DFT results

K2NiF4-type Ba2ZrS4 / r2SCAN+rVV10 and r2SCAN / mean polar LO phonon energy 34 meV
Ga1 Te1 in R3m, No. 160 / r2SCAN+rVV10 and r2SCAN / mean polar LO phonon energy 25 meV
In1 O4 Ta1 in Pnc2, No. 30 / r2SCAN / mean polar LO phonon energy 75 meV
CaAlSiH in P3m1 / r2SCAN / mean polar LO phonon energy 49 meV